First-principles data

According to r2SCAN meta-GGA, a Ga atom (bonded to 4 O; 3.35 Å from the defect) at interstitial H (charge -1; as H on metal; nearest metals In at 1.7 Å, Ga at 2.5 Å, Ga at 2.6 Å, Zn at 3.2 Å and Ga at 3.3 Å) in amorphous In-Ga-Zn oxide (In:Ga:Zn = 2:2:1) (remark: not checked against measurements; a learned potential made the glass; usually not the lowest form at this charge; includes a lasting rearrangement of the glass; without the cell's charged background, about 0.2 eV higher per unit of positive charge; with the core hole its sign may differ) has a Ga 1s binding energy shift in the initial-state approximation, relative to the Ga mean in the pristine film of -0.33 eV and a ΔEB(Ga 1s, initial state) with respect to the same site in the defect-free cell of -0.09 eV.
At the r2SCAN meta-GGA level, a Ga atom (bonded to 4 O; 2.44 Å from the defect) at interstitial H (charge -1; as a hydroxyl; nearest metals Ga at 2.4 Å, Zn at 2.5 Å, Zn at 2.6 Å, Zn at 2.7 Å and Ga at 2.9 Å) in amorphous In-Ga-Zn oxide (In:Ga:Zn = 1:3:6) (remark: not checked against measurements; a learned potential made the glass; metals trap two of the electrons, and in HSE06 such forms are almost never as stable as charge +1; includes a lasting rearrangement of the glass; without the cell's charged background, about 0.2 eV higher per unit of positive charge; with the core hole its sign may differ) shows a Ga 1s binding energy shift in the initial-state approximation, relative to the Ga mean in the pristine film of -0.17 eV and a ΔEB(Ga 1s, initial state) with respect to the same site in the defect-free cell of 0.01 eV.
According to r2SCAN meta-GGA, a Ga atom (with a share of the trapped electrons; neighbours O at 1.88, 1.92 and 1.92 Å; nearest metal Ga at 2.56 Å; 1.55 Å from the defect) at an O vacancy (charge 0; the missing O was bonded to 1 In and 2 Ga; nearest metals Ga at 1.5 Å, Ga at 1.6 Å, In at 2.3 Å, Zn at 3.1 Å and Ga at 3.4 Å) in amorphous InGaZnO_x (In/Ga/Zn molar ratio 1/1/2) (remark: not checked against measurements; a learned potential made the glass; with the core hole its sign may differ) has a Ga 1s binding energy shift in the initial-state approximation, relative to the Ga mean in the pristine film of 0.41 eV and a ΔEB(Ga 1s, initial state) with respect to the same site in the defect-free cell of 0.28 eV.
According to r2SCAN meta-GGA, a Ga atom (with a share of the trapped electrons; neighbours O at 1.88, 1.93 and 1.94 Å; nearest metal Zn at 2.46 Å; 3.49 Å from the defect) at interstitial H (charge -1; as a hydroxyl; nearest metals In at 2.3 Å, In at 2.5 Å, Zn at 2.5 Å, In at 2.6 Å and In at 2.8 Å) in amorphous InGaZnO_x (In/Ga/Zn molar ratio 4/2/3) (remark: not checked against measurements; a learned potential made the glass; metals trap two of the electrons, and in HSE06 such forms are almost never as stable as charge +1; without the cell's charged background, about 0.2 eV higher per unit of positive charge; with the core hole its sign may differ) has a Ga 1s binding energy shift in the initial-state approximation, relative to the Ga mean in the pristine film of 0.05 eV and a ΔEB(Ga 1s, initial state) with respect to the same site in the defect-free cell of -0.16 eV.
At the r2SCAN meta-GGA level, a Ga atom (bonded to 4 O; 2.77 Å from the defect) at an O vacancy holding one H (charge +1; as H on metal; the missing O was bonded to 1 In, 2 Ga and 1 Zn; nearest metals Ga at 1.9 Å, Zn at 2.1 Å, In at 2.3 Å, Ga at 2.5 Å and Ga at 2.9 Å) in amorphous InGaZnO4 (remark: not checked against measurements; a learned potential made the glass; without the cell's charged background, about 0.2 eV higher per unit of positive charge; with the core hole its sign may differ) shows a Ga 1s binding energy shift in the initial-state approximation, relative to the Ga mean in the pristine film of 0.02 eV and a ΔEB(Ga 1s, initial state) with respect to the same site in the defect-free cell of 0.07 eV.
According to r2SCAN meta-GGA, a Ga atom (bonded to 4 O; 2.63 Å from the defect) at interstitial H (charge -1; as a hydroxyl; nearest metals Zn at 2.5 Å, Ga at 2.6 Å, In at 2.8 Å, In at 2.9 Å and In at 3.0 Å) in amorphous InGaZnO_x (In/Ga/Zn molar ratio 2/3/1) (remark: not checked against measurements; a learned potential made the glass; metals trap two of the electrons, and in HSE06 such forms are almost never as stable as charge +1; includes a lasting rearrangement of the glass; without the cell's charged background, about 0.2 eV higher per unit of positive charge; with the core hole its sign may differ) has a Ga 1s binding energy shift in the initial-state approximation, relative to the Ga mean in the pristine film of -0.21 eV and a ΔEB(Ga 1s, initial state) with respect to the same site in the defect-free cell of 0.08 eV.
At the r2SCAN meta-GGA level, a Ga atom (bonded to 5 O; 3.66 Å from the defect) at an O vacancy (charge 0; the missing O was bonded to 1 In, 1 Ga and 2 Zn; nearest metals In at 1.5 Å, Ga at 1.8 Å, Zn at 1.8 Å, Zn at 2.8 Å and Ga at 3.7 Å) in amorphous InGaZnO_x (In/Ga/Zn molar ratio 2/1/1) (remark: not checked against measurements; a learned potential made the glass; with the core hole its sign may differ) shows a Ga 1s binding energy shift in the initial-state approximation, relative to the Ga mean in the pristine film of -0.24 eV and a ΔEB(Ga 1s, initial state) with respect to the same site in the defect-free cell of 0.14 eV.
According to r2SCAN meta-GGA, a Ga atom (bonded to 5 O; 2.84 Å from the defect) at an O vacancy (charge 0; the missing O was bonded to 3 Ga; nearest metals Ga at 1.6 Å, Ga at 1.7 Å, Ga at 2.4 Å, Ga at 2.8 Å and Ga at 3.2 Å) in amorphous InGaZnO_x (In/Ga/Zn molar ratio 1/4/1) (remark: not checked against measurements; a learned potential made the glass; with the core hole its sign may differ) has a Ga 1s binding energy shift in the initial-state approximation, relative to the Ga mean in the pristine film of 0.13 eV and a ΔEB(Ga 1s, initial state) with respect to the same site in the defect-free cell of -0.03 eV.
According to r2SCAN meta-GGA, a Ga atom (bonded to 5 O; to 4 O without the defect; 3.76 Å from the defect) at an O vacancy (charge 0; the missing O was bonded to 1 In and 3 Ga; nearest metals In at 1.8 Å, Ga at 1.9 Å, Ga at 2.3 Å, Ga at 2.3 Å and Ga at 3.2 Å) in amorphous InGaO_x (In/Ga = 1/2) (remark: not checked against measurements; a learned potential made the glass; with the core hole its sign may differ) has a Ga 1s binding energy shift in the initial-state approximation, relative to the Ga mean in the pristine film of 0.37 eV and a ΔEB(Ga 1s, initial state) with respect to the same site in the defect-free cell of 0.13 eV.
According to r2SCAN meta-GGA, a Ga atom (bonded to 4 O; 3.01 Å from the defect) at interstitial H (charge -1; as a hydroxyl; nearest metals Ga at 2.3 Å, Ga at 2.4 Å, Ga at 2.4 Å, Ga at 2.9 Å and Ga at 3.0 Å) in amorphous GaZnO_x (Ga/Zn = 5/1) (remark: not checked against measurements; a learned potential made the glass; metals trap two of the electrons, and in HSE06 such forms are almost never as stable as charge +1; without the cell's charged background, about 0.2 eV higher per unit of positive charge; with the core hole its sign may differ) has a Ga 1s binding energy shift in the initial-state approximation, relative to the Ga mean in the pristine film of -0.16 eV and a ΔEB(Ga 1s, initial state) with respect to the same site in the defect-free cell of -0.13 eV.
At the r2SCAN meta-GGA level, a Ga atom (bonded to 5 O; 3.88 Å from the defect) at an O vacancy holding one H (charge +1; as H on metal; the missing O was bonded to 3 Ga; nearest metals Ga at 2.0 Å, Ga at 2.2 Å, Ga at 2.7 Å, Ga at 3.0 Å and Ga at 3.3 Å) in amorphous In-Ga oxide (In:Ga = 1:5) (remark: not checked against measurements; a learned potential made the glass; includes a lasting rearrangement of the glass; without the cell's charged background, about 0.2 eV higher per unit of positive charge; with the core hole its sign may differ) shows a Ga 1s binding energy shift in the initial-state approximation, relative to the Ga mean in the pristine film of 0.73 eV and a ΔEB(Ga 1s, initial state) with respect to the same site in the defect-free cell of 0.55 eV.
At the r2SCAN meta-GGA level, a Ga atom (bonded to 4 O; 3.59 Å from the defect) at an O vacancy (charge 0; the missing O was bonded to 2 In and 2 Zn; nearest metals In at 1.7 Å, Zn at 2.1 Å, In at 2.2 Å, Zn at 2.6 Å and Ga at 3.2 Å) in amorphous InGaZnO_x (In/Ga/Zn molar ratio 3/1/1) (remark: not checked against measurements; a learned potential made the glass; with the core hole its sign may differ) shows a Ga 1s binding energy shift in the initial-state approximation, relative to the Ga mean in the pristine film of 0.16 eV and a ΔEB(Ga 1s, initial state) with respect to the same site in the defect-free cell of 0.06 eV.
At the r2SCAN meta-GGA level, a Ga atom (bonded to 5 O; 3.54 Å from the defect) at an O vacancy (charge +2; the missing O was bonded to 3 Ga; nearest metals Ga at 2.1 Å, Ga at 2.4 Å, Ga at 3.0 Å, Ga at 3.2 Å and Ga at 3.5 Å) in amorphous Ga2O3 (remark: not checked against measurements; a learned potential made the glass; the structure isn't a minimum in HSE06; includes a lasting rearrangement of the glass; without the cell's charged background, about 0.2 eV higher per unit of positive charge; with the core hole its sign may differ) shows a Ga 1s binding energy shift in the initial-state approximation, relative to the Ga mean in the pristine film of 0.26 eV and a ΔEB(Ga 1s, initial state) with respect to the same site in the defect-free cell of -0.04 eV.
According to r2SCAN meta-GGA, a Ga atom (bonded to 5 O; 3.74 Å from the defect) at interstitial H (charge -1; as a hydroxyl; nearest metals Zn at 2.5 Å, Ga at 2.5 Å, In at 2.7 Å, In at 2.8 Å and Ga at 3.0 Å) in amorphous InGaZnO_x (In/Ga/Zn molar ratio 3/2/1) (remark: not checked against measurements; a learned potential made the glass; metals trap two of the electrons, and in HSE06 such forms are almost never as stable as charge +1; without the cell's charged background, about 0.2 eV higher per unit of positive charge; with the core hole its sign may differ) has a Ga 1s binding energy shift in the initial-state approximation, relative to the Ga mean in the pristine film of 0.16 eV and a ΔEB(Ga 1s, initial state) with respect to the same site in the defect-free cell of -0.03 eV.
According to r2SCAN meta-GGA, a Ga atom (bonded to 4 O; to 6 O without the defect; 2.22 Å from the defect) at an O vacancy (charge 0; the missing O was bonded to 2 In, 1 Ga and 1 Zn; nearest metals In at 1.8 Å, In at 1.9 Å, Ga at 2.2 Å, Zn at 2.5 Å and Ga at 3.6 Å) in amorphous InGaZnO_x (In/Ga/Zn molar ratio 1/3/2) (remark: not checked against measurements; a learned potential made the glass; with the core hole its sign may differ) has a Ga 1s binding energy shift in the initial-state approximation, relative to the Ga mean in the pristine film of -0.05 eV and a ΔEB(Ga 1s, initial state) with respect to the same site in the defect-free cell of 0.40 eV.
According to r2SCAN meta-GGA, a Ga atom (bonded to 5 O; 3.28 Å from the defect) at an O vacancy holding two H (charge 0; as two H on metals; the missing O was bonded to 3 Ga; nearest metals Ga at 1.9 Å, Ga at 2.0 Å, Ga at 2.4 Å, Ga at 3.3 Å and Ga at 3.4 Å) in amorphous GaZnO_x (Ga/Zn = 2/1) (remark: not checked against measurements; a learned potential made the glass; with the core hole its sign may differ) has a Ga 1s binding energy shift in the initial-state approximation, relative to the Ga mean in the pristine film of 0.02 eV and a ΔEB(Ga 1s, initial state) with respect to the same site in the defect-free cell of -0.02 eV.
According to r2SCAN meta-GGA, a Ga atom (bonded to 4 O; 3.94 Å from the defect) at an O vacancy holding one H (charge -1; as H on metal; the missing O was bonded to 4 Zn; nearest metals Zn at 1.4 Å, Zn at 1.6 Å, Zn at 1.8 Å, Zn at 2.2 Å and Zn at 3.6 Å) in amorphous GaZnO_x (Ga/Zn = 1/5) (remark: not checked against measurements; a learned potential made the glass; metals trap two of the electrons, and in HSE06 such forms are almost never as stable as charge +1; without the cell's charged background, about 0.2 eV higher per unit of positive charge; with the core hole its sign may differ) has a Ga 1s binding energy shift in the initial-state approximation, relative to the Ga mean in the pristine film of 0.33 eV and a ΔEB(Ga 1s, initial state) with respect to the same site in the defect-free cell of 0.22 eV.
According to r2SCAN meta-GGA, a Ga atom (bonded to 4 O; 3.17 Å from the defect) at interstitial H (charge -1; as a hydroxyl; nearest metals Zn at 2.5 Å, Zn at 2.5 Å, Zn at 2.5 Å, Zn at 2.6 Å and Zn at 3.1 Å) in amorphous In-Ga-Zn oxide (In:Ga:Zn = 1:1:4) (remark: not checked against measurements; a learned potential made the glass; metals trap two of the electrons, and in HSE06 such forms are almost never as stable as charge +1; without the cell's charged background, about 0.2 eV higher per unit of positive charge; with the core hole its sign may differ) has a Ga 1s binding energy shift in the initial-state approximation, relative to the Ga mean in the pristine film of 0.03 eV and a ΔEB(Ga 1s, initial state) with respect to the same site in the defect-free cell of -0.04 eV.
At the r2SCAN meta-GGA level, a Ga atom (bonded to 4 O; 3.52 Å from the defect) at an O vacancy holding one H (charge -1; as H on metal; the missing O was bonded to 3 In; nearest metals In at 1.6 Å, In at 2.1 Å, Ga at 3.1 Å, In at 3.5 Å and In at 3.6 Å) in amorphous InGaO_x (In/Ga = 1/1) (remark: not checked against measurements; a learned potential made the glass; it may ionize in a larger cell; metals trap two of the electrons, and in HSE06 such forms are almost never as stable as charge +1; without the cell's charged background, about 0.2 eV higher per unit of positive charge; with the core hole its sign may differ) shows a Ga 1s binding energy shift in the initial-state approximation, relative to the Ga mean in the pristine film of -0.11 eV and a ΔEB(Ga 1s, initial state) with respect to the same site in the defect-free cell of 0.05 eV.
According to r2SCAN meta-GGA, a Ga atom (bonded to 5 O; 3.20 Å from the defect) at interstitial H (charge -1; as H on metal; nearest metals Zn at 1.6 Å, Ga at 1.8 Å, In at 3.1 Å, Ga at 3.2 Å and Ga at 3.2 Å) in amorphous InGaZnO_x (In/Ga/Zn molar ratio 1/2/1) (remark: not checked against measurements; a learned potential made the glass; usually not the lowest form at this charge; without the cell's charged background, about 0.2 eV higher per unit of positive charge; with the core hole its sign may differ) has a Ga 1s binding energy shift in the initial-state approximation, relative to the Ga mean in the pristine film of -0.01 eV and a ΔEB(Ga 1s, initial state) with respect to the same site in the defect-free cell of 0.04 eV.
According to r2SCAN meta-GGA, a Ga atom (bonded to 5 O; 2.77 Å from the defect) at interstitial H (charge -1; as a hydroxyl; nearest metals Ga at 2.5 Å, In at 2.6 Å, In at 2.7 Å, Ga at 2.8 Å and In at 3.1 Å) in amorphous InGaZnO_x (In/Ga/Zn molar ratio 4/1/1) (remark: not checked against measurements; a learned potential made the glass; metals trap two of the electrons, and in HSE06 such forms are almost never as stable as charge +1; includes a lasting rearrangement of the glass; without the cell's charged background, about 0.2 eV higher per unit of positive charge; with the core hole its sign may differ) has a Ga 1s binding energy shift in the initial-state approximation, relative to the Ga mean in the pristine film of 0.10 eV and a ΔEB(Ga 1s, initial state) with respect to the same site in the defect-free cell of 0.18 eV.
According to r2SCAN meta-GGA, a Ga atom (bonded to 4 O; 3.08 Å from the defect) at interstitial H (charge +1; as a hydroxyl; nearest metals Zn at 2.5 Å, Ga at 2.5 Å, In at 2.6 Å, In at 2.8 Å and In at 2.9 Å) in amorphous In-Ga-Zn oxide (In:Ga:Zn = 3:1:2) (remark: not checked against measurements; a learned potential made the glass; without the cell's charged background, about 0.2 eV higher per unit of positive charge; with the core hole its sign may differ) has a Ga 1s binding energy shift in the initial-state approximation, relative to the Ga mean in the pristine film of 0.17 eV and a ΔEB(Ga 1s, initial state) with respect to the same site in the defect-free cell of -0.14 eV.
At the r2SCAN meta-GGA level, a Ga atom (bonded to 4 O; 3.78 Å from the defect) at an O vacancy holding one H (charge +1; as H on metal; the missing O was bonded to 1 Ga and 3 Zn; nearest metals Zn at 1.7 Å, Zn at 1.8 Å, Zn at 2.6 Å, Ga at 3.2 Å and Ga at 3.2 Å) in amorphous GaZnO_x (Ga/Zn = 1/1) (remark: not checked against measurements; a learned potential made the glass; includes a lasting rearrangement of the glass; without the cell's charged background, about 0.2 eV higher per unit of positive charge; with the core hole its sign may differ) shows a Ga 1s binding energy shift in the initial-state approximation, relative to the Ga mean in the pristine film of 0.42 eV and a ΔEB(Ga 1s, initial state) with respect to the same site in the defect-free cell of 0.17 eV.